We ran r2SCAN+rVV10 on the reaction SiH2(g) → SiH2* (addition to dangling bonds; the Si atom bridges the two sites) at two bonded surface atoms (bare Si and bare Si) on H-terminated Si(110) except at the reaction site (1.25 nm² slab cell) and found that its length of the new Si-Si bond in the product (shorter of two) is 2.33 Å and its length of the new Si-Si bond in the product (longer of two) is 2.33 Å.